Calculated properties

MACE-MPA-0 (machine-learned potential) run on Sc2SiGeO7 [No. 8] finished: G_VRH = 59.85 GPa, Young's modulus E in the Hill approximation = 158.2 GPa, highest zone-center phonon frequency of the computed cell = 1013 1/cm, ν (Hill average) = 0.322, longitudinal acoustic velocity (polycrystalline average) = 7.852 km/s, polycrystalline transverse sound velocity = 4.022 km/s
PET-OMAD-S (machine-learned potential) run on La2SSe2 [No. 71] finished: G_VRH = 13.23 GPa, Young's modulus E in the Hill approximation = 36.31 GPa, ν (Hill average) = 0.372, longitudinal acoustic velocity (polycrystalline average) = 3.720 km/s, polycrystalline transverse sound velocity = 1.679 km/s, Debye temperature from elastic constants = 175.6 K
GGA-PBEsol run on HgPbS [P3m1] finished: G_VRH = 11.62 GPa, Young's modulus E in the Hill approximation = 30.47 GPa, C11 = 50.46 GPa, C12 = 18.12 GPa, C13 = 20.49 GPa, C33 = 29.67 GPa
PET-OMAD-S+D3(BJ) (machine-learned potential) run on LiAgGa2Se4 [I-42m] finished: G_VRH = 16.44 GPa, Young's modulus E in the Hill approximation = 44.57 GPa, C11 = 65.50 GPa, C12 = 48.74 GPa, C13 = 41.39 GPa, C33 = 69.62 GPa
PET-MAD-S 1.6 (machine-learned potential) run on Fr2Ga2P2O [C2/m] finished: G_VRH = 20.41 GPa, Young's modulus E in the Hill approximation = 49.99 GPa, ν (Hill average) = 0.225, longitudinal acoustic velocity (polycrystalline average) = 3.100 km/s, polycrystalline transverse sound velocity = 1.847 km/s, Debye temperature from elastic constants = 204.7 K
PET-OMAD-S (machine-learned potential) run on Ba2AuP [Fm-3m] finished: G_VRH = 22.90 GPa, Young's modulus E in the Hill approximation = 58.08 GPa, C11 = 82.96 GPa, C12 = 21.20 GPa, C44 = 18.71 GPa, ν (Hill average) = 0.268
MACE-MPA-0 (machine-learned potential) run on Nb2MoRu4Rh [P4/mmm] finished: G_VRH = 74.76 GPa, Young's modulus E in the Hill approximation = 203.2 GPa, C11 = 304.1 GPa, C12 = 185.5 GPa, C13 = 213.6 GPa, C33 = 337.0 GPa
SevenNet-0 (machine-learned potential) run on barium hafnium lead oxide Ba3Hf2PbO9 [No. 164] finished: G_VRH = 79.44 GPa, Young's modulus E in the Hill approximation = 199.2 GPa, C11 = 239.4 GPa, C12 = 81.08 GPa, C13 = 84.96 GPa, C33 = 232.2 GPa
PET-OMat-S (machine-learned potential) run on Cd5ZnTe2S2Se2 [Cm] finished: G_VRH = 16.04 GPa, Young's modulus E in the Hill approximation = 42.92 GPa, highest zone-center phonon frequency of the computed cell = 263.6 1/cm, alloy formation enthalpy from the Cm parent compounds Cd5ZnS4Se2 and Cd5ZnTe4Se2 = 21.86 meV per atom, ν (Hill average) = 0.338, longitudinal acoustic velocity (polycrystalline average) = 3.552 km/s
SevenNet-l3i5 (machine-learned potential) run on Tl2PdF3Br [No. 38] finished: G_VRH = 5.38 GPa, Young's modulus E in the Hill approximation = 14.05 GPa, highest zone-center phonon frequency of the computed cell = 434.9 1/cm, ν (Hill average) = 0.305, longitudinal acoustic velocity (polycrystalline average) = 1.725 km/s, polycrystalline transverse sound velocity = 0.914 km/s
PET-MAD-S 1.6 (machine-learned potential) run on Cd5S2Se2Te [No. 44] finished: G_VRH = 15.61 GPa, Young's modulus E in the Hill approximation = 42.40 GPa, ν (Hill average) = 0.358, longitudinal acoustic velocity (polycrystalline average) = 3.650 km/s, polycrystalline transverse sound velocity = 1.715 km/s, Debye temperature from elastic constants = 188.1 K
r²SCAN run on aluminum arsenide [No. 136] finished: G_VRH = 23.43 GPa, Young's modulus E in the Hill approximation = 63.20 GPa, C11 = 81.75 GPa, C12 = 69.56 GPa, C13 = 46.15 GPa [experiment: AlAs (F-43m): shear modulus 44 GPa, Young's modulus 116 GPa]
rev-vdW-DF2 run on SnBiO2I [I4mm] finished: G_VRH = 25.02 GPa, Young's modulus E in the Hill approximation = 62.14 GPa, C11 = 97.47 GPa, C12 = 56.23 GPa, C13 = 23.59 GPa
PET-OMat-S (machine-learned potential) run on GaAl6P2As5 [No. 160] finished: G_VRH = 41.13 GPa, Young's modulus E in the Hill approximation = 103.2 GPa, C11 = 132.1 GPa, C12 = 43.41 GPa, C13 = 34.54 GPa, C33 = 142.5 GPa
PET-OMat-S (machine-learned potential) run on Li2RbPSe4 [No. 121] finished: G_VRH = 11.61 GPa, Young's modulus E in the Hill approximation = 29.77 GPa, C11 = 41.09 GPa, C12 = 23.73 GPa, C13 = 14.11 GPa, C33 = 27.49 GPa
PET-OMat-S (machine-learned potential) run on Sc-Pt-Ni-Ga compound ScPtNiGa [No. 187] finished: G_VRH = 45.25 GPa, Young's modulus E in the Hill approximation = 121.3 GPa, C11 = 195.1 GPa, C12 = 105.3 GPa, C13 = 86.00 GPa, C33 = 196.2 GPa
GGA-PBEsol run on tin silicide SnSi3 [No. 42] finished: G_VRH = 35.27 GPa, Young's modulus E in the Hill approximation = 90.45 GPa, ν (Hill average) = 0.282, empirically estimated Vickers hardness = 5.326 GPa, longitudinal acoustic velocity (polycrystalline average) = 5.818 km/s, polycrystalline transverse sound velocity = 3.205 km/s
MACE-MPA-0+D3(BJ) (machine-learned potential) run on barium yttrium oxide Ba3Y4O9 [No. 148] finished: G_VRH = 47.72 GPa, Young's modulus E in the Hill approximation = 124.5 GPa, C11 = 183.7 GPa, C12 = 83.18 GPa, C13 = 57.01 GPa, C33 = 195.6 GPa
GGA-PBEsol run on Ga3AlN2P2 [P3m1] finished: G_VRH = 59.30 GPa, Young's modulus E in the Hill approximation = 151.8 GPa, C11 = 191.6 GPa, C12 = 80.03 GPa, C13 = 61.18 GPa, C33 = 251.8 GPa
Stillinger-Weber (force field) run on Cd2Zn3SeTe4 [R3m] finished: G_VRH = 21.77 GPa, Young's modulus E in the Hill approximation = 57.03 GPa, C11 = 83.03 GPa, C12 = 35.95 GPa, C13 = 32.64 GPa, C33 = 81.46 GPa
MACE-MPA-0 (machine-learned potential) run on Ta-Nb-Ni compound Ta2NbNi [No. 123] finished: G_VRH = 43.71 GPa, Young's modulus E in the Hill approximation = 122.2 GPa, C11 = 269.4 GPa, C12 = 188.1 GPa, C13 = 155.9 GPa, C33 = 255.7 GPa
PET-OMat-S (machine-learned potential) run on titanium niobium tungsten phosphide TiNb2WP4 [No. 25] finished: G_VRH = 101.3 GPa, Young's modulus E in the Hill approximation = 254.9 GPa, ν (Hill average) = 0.258, longitudinal acoustic velocity (polycrystalline average) = 6.554 km/s, polycrystalline transverse sound velocity = 3.742 km/s, Debye temperature from elastic constants = 496.2 K
PET-MAD-S 1.6 (machine-learned potential) run on Sr2AlTaO6 [I4/m] finished: G_VRH = 117.2 GPa, Young's modulus E in the Hill approximation = 287.8 GPa, C11 = 338.4 GPa, C12 = 83.80 GPa, C13 = 107.1 GPa, C33 = 314.4 GPa
PET-OMAD-S (machine-learned potential) run on Pb2GeSi [No. 24] finished: G_VRH = 16.44 GPa, Young's modulus E in the Hill approximation = 43.82 GPa, highest zone-center phonon frequency of the computed cell = 331.1 1/cm, ν (Hill average) = 0.333, longitudinal acoustic velocity (polycrystalline average) = 3.042 km/s, polycrystalline transverse sound velocity = 1.524 km/s
PET-MAD-S 1.6+D3(BJ) (machine-learned potential) run on ZnAl2ZrN4 [Pm] finished: G_VRH = 79.10 GPa, Young's modulus E in the Hill approximation = 207.1 GPa, ν (Hill average) = 0.309, longitudinal acoustic velocity (polycrystalline average) = 7.828 km/s, polycrystalline transverse sound velocity = 4.117 km/s, Debye temperature from elastic constants = 601.1 K
MACE-MPA-0 (machine-learned potential) run on TaMo8 [I4/mmm] finished: G_VRH = 110.1 GPa, Young's modulus E in the Hill approximation = 295.7 GPa, C11 = 531.5 GPa, C12 = 207.8 GPa, C13 = 204.5 GPa, C33 = 527.5 GPa
PET-OMAD-S (machine-learned potential) run on tantalum zirconium molybdenum phosphide TaZrMoP3 [No. 146] finished: G_VRH = 108.2 GPa, Young's modulus E in the Hill approximation = 270.6 GPa, C11 = 251.4 GPa, C12 = 104.2 GPa, C13 = 146.3 GPa, C33 = 385.5 GPa
MACE-MPA-0 (machine-learned potential) run on La-Pd-Cu compound La2PdCu [No. 225] finished: G_VRH = 15.89 GPa, Young's modulus E in the Hill approximation = 43.43 GPa, C11 = 78.80 GPa, C12 = 41.79 GPa, C44 = 14.36 GPa, ν (Hill average) = 0.366
GGA-PBEsol run on potassium lithium zinc telluride KLiZnTe2 [No. 119] finished: G_VRH = 11.55 GPa, Young's modulus E in the Hill approximation = 29.93 GPa, C11 = 58.11 GPa, C12 = 7.66 GPa, C13 = 12.44 GPa
PET-OMAD-S (machine-learned potential) run on PbSi3CGe3 [No. 38] finished: G_VRH = 20.57 GPa, Young's modulus E in the Hill approximation = 56.50 GPa, ν (Hill average) = 0.373, longitudinal acoustic velocity (polycrystalline average) = 4.216 km/s, polycrystalline transverse sound velocity = 1.895 km/s, Debye temperature from elastic constants = 238.9 K
GGA-PBEsol run on Ag2SnS2Te [No. 36] finished: G_VRH = 13.45 GPa, Young's modulus E in the Hill approximation = 37.22 GPa, highest zone-center phonon frequency of the computed cell = 340.3 1/cm, ν (Hill average) = 0.384, longitudinal acoustic velocity (polycrystalline average) = 3.579 km/s, polycrystalline transverse sound velocity = 1.556 km/s
PET-OMat-S (machine-learned potential) run on Al4AsSb3 [No. 156] finished: G_VRH = 29.24 GPa, Young's modulus E in the Hill approximation = 73.72 GPa, C11 = 92.46 GPa, C12 = 34.96 GPa, C13 = 24.32 GPa, C33 = 109.9 GPa